[DFT (r2SCAN)] α-SnO (P4/nmm), N on O's site next to a vacancy of Sn: trap level Et − Ev (3-/-) = -0.07 eV
[r2SCAN with HSE06 band edges] Al11O15N (P1, No. 1), point defect Mg_{Al}, 1a site (0.53, 0.0, 0.48), most favorable growth conditions for the defect: defect formation energy with EF halfway between the VBM and CBM = 1.32 eV
[DFT (r2SCAN)] (111)-oriented Sr2Rh surface (Fm-3m, No. 225), Sr termination above Rh: average surface stress (fxx + fyy)/2 (positive in tension) = 1.8 N/m
[r2SCAN with HSE06 band edges] CdBeSe2 (Pna21), Se on Cd's site, in the growth that favours it most: defect formation energy with EF halfway between the VBM and CBM = 1.49 eV
[hybrid DFT (HSE06)] (10-12)-oriented CaMgMnF6 surface (P-31c, No. 163), F termination above F and F, from the bulk band edges: ionization potential = 7.90 eV
[r2SCAN+rVV10] (110)-oriented AgZn2AlTe4 surface (I-42m, No. 121), Te termination above 2 Zn, from the bulk band edges: electron affinity χ = 3.83 eV
[r2SCAN+rVV10] (001)-oriented B2S2O9 surface (C2, No. 5), O termination above SO: cleavage energy = 15.6 meV/Å², average surface stress (fxx + fyy)/2 (positive in tension) = 0.2 N/m
[r2SCAN with HSE06 band edges] Cu2TiTe3 (C2/m, No. 12), point defect Co_{Cu}, Wyckoff position 4i (0.05, 0, 0.15), at the chemical potential limit that most favours the defect: defect formation energy with EF halfway between the VBM and CBM = 0.13 eV
[r2SCAN with HSE06 band edges] ordered Sc0.5Al0.5N (Pmc21, No. 26), point defect Al_{Sc} (remark: Its formation energy is below zero at every Fermi level, so either the crystal takes up this defect in bulk, or a competing phase that would limit it isn't listed): trap level Et − Ev (0/+) = 0.14 eV, trap depth Ec − Et (0/+) = 4.09 eV
[DFT (r2SCAN)] (20-1)-oriented Ca3Zn2Al4 surface (C2/m, No. 12), Ca termination above Zn and, on the other side, Zn termination above Ca: surface energy averaged over both terminations = 0.99 J m-2, directionally averaged mean tensile surface stress f = 1.1 N/m
[r2SCAN with HSE06 band edges] SrCa2O3 (P-3m1, No. 164), point defect Ca_{Sr}, in the growth limit that most favours this defect: defect formation energy with EF halfway between the VBM and CBM = -0.03 eV
[DFT (r2SCAN)] (001)-oriented PrY3S6 surface (P21/m, No. 11), S termination above YS: surface energy = 0.96 J m-2
[DFT (r2SCAN)] (110)-oriented La5Ni6In11 surface (Cmmm, No. 65), In termination above La and Ni and, on the other side, La termination above Ni: surface energy averaged over both terminations = 1.12 J m-2, directionally averaged mean tensile surface stress f = 1.4 N/m
[r2SCAN+rVV10 with HSE06 band edges] ordered Cd0.8Zn0.2Te (R3m, No. 160), point defect Te_{Zn}: emission bandwidth at 300 K for hole capture by a center of charge -1 = 0.42 eV
[hybrid DFT (HSE06)] bixbyite In2O3 (Ia-3), Ga on In's site next to a vacancy of In (remark: shallow levels aren't counted): min. stable charge state = -3 e
[DFT (r2SCAN)] Y2GeO5 (C2/c, No. 15), point defect Va_{Ge} (q = 0), Ge-rich: net magnetic moment change Δμ = 0.0 μ_B